{"formula": "MgZnSn2O6", "sg": "R3, rhombohedral", "case": "biaxially strained by +3.6% in the (0001) plane, cell otherwise fixed", "xc": "DFT (PBEsol)", "hole eff. mass (directional harmonic avg.) [m_0]": 2.135, "avg. in-plane stress (+ = tension) [GPa]": 12.97}
{"formula": "MgGeO3", "sg": "I4/mcm", "case": "at 10 GPa", "xc": "DFT-LDA", "remark": "doubtful", "hole eff. mass (directional harmonic avg.) [m_0]": 2.114}
{"formula": "BeSrF4", "sg": "Pmmn, orthorhombic", "xc": "RPBE", "remark": "doubtful", "hole eff. mass (directional harmonic avg.) [m_0]": 4.341}
{"formula": "ordered Ga1.5Al0.5O3", "sg": "Cm, monoclinic", "case": "under +3% shear between [100] and [010]", "xc": "DFT (PBEsol)", "hole eff. mass (directional harmonic avg.) [m_0]": 2.992, "energy relative to the unstrained structure [meV per atom]": 2.661, "tangential stress [GPa]": 2.781}
{"formula": "Cu2HgSiS4", "sg": "I-4, tetragonal", "xc": "DFT (PBE)", "hole eff. mass (directional harmonic avg.) [m_0]": 0.334}
{"formula": "Ga2Al2SbPAs2", "sg": "Ama2, orthorhombic", "xc": "DFT-LDA", "hole eff. mass (directional harmonic avg.) [m_0]": 0.148}
{"formula": "Al3PAs2", "sg": "I-4m2, tetragonal", "xc": "SCAN", "hole eff. mass (directional harmonic avg.) [m_0]": 0.294}
{"formula": "Hg11Ga4P4Cl16", "sg": "C2/m, monoclinic", "case": "+2% uniaxial deformation along [001]", "xc": "r2SCAN+D4", "hole eff. mass (directional harmonic avg.) [m_0]": 7.835}
{"formula": "Hf2ZrSnO8", "sg": "C2/m, monoclinic", "xc": "LDA (VWN)", "remark": "doubtful", "hole eff. mass (directional harmonic avg.) [m_0]": 0.896}
{"formula": "Pb2TiSnO6", "sg": "I4mm", "xc": "DFT (PBEsol)", "hole eff. mass (directional harmonic avg.) [m_0]": 0.610}
{"formula": "ordered Ge0.2Si0.8", "sg": "R3m, rhombohedral", "case": "biaxially strained by -1.5% in the (0001) plane", "xc": "DFT (PBEsol)", "remark": "doubtful: the gap is so narrow that the bands may be inverted", "hole eff. mass (directional harmonic avg.) [m_0]": 0.194}
{"formula": "ordered Ge0.25Si0.75O2", "sg": "C2/m, monoclinic", "case": "biaxially strained by +3% in the (100) plane, cell otherwise fixed", "xc": "DFT (PBE)", "hole eff. mass (directional harmonic avg.) [m_0]": 1.360, "avg. in-plane stress (+ = tension) [GPa]": 17.76}
{"formula": "Sn3Ge5Se7Te", "sg": "Pm, monoclinic", "xc": "DFT-LDA", "hole eff. mass (directional harmonic avg.) [m_0]": 0.275}
{"formula": "cubic Rb2SnBr6", "case": "biaxially strained by +1% in the (110) plane, cell otherwise fixed", "xc": "GLLB-SC", "remark": "doubtful", "hole eff. mass (directional harmonic avg.) [m_0]": 1.588}
{"formula": "Al2O3", "sg": "R3m, rhombohedral", "xc": "DFT (PBEsol)", "hole eff. mass (directional harmonic avg.) [m_0]": 0.772}
{"formula": "Sc2InAl2N5", "sg": "I4/mmm, tetragonal", "case": "-1% uniaxial deformation along [001]", "xc": "DFT (PBEsol)", "hole eff. mass (directional harmonic avg.) [m_0]": 0.333, "energy relative to the unstrained structure [meV per atom]": 1.028, "σ_uniaxial (tensile > 0) [GPa]": -3.058}